Calculations on a Ga atom (bonded to 4 O; 2.65 Å from the defect) at an O vacancy (charge 0; the missing O was bonded to 1 In, 1 Ga and 2 Zn; nearest metals In at 1.7 Å, Zn at 1.9 Å, Zn at 2.1 Å, Ga at 2.6 Å and In at 3.3 Å) in non-crystalline InGaZnO4 with DFT-r2SCAN (remark: not checked against measurements; a learned potential made the glass; with the core hole its sign may differ) yield an initial-state ΔBE(Ga 1s) vs. the Ga mean in the defect-free film of 0.37 eV and an initial-state contribution to the Ga 1s binding energy shift, referenced to the same atom with no defect present of 0.12 eV.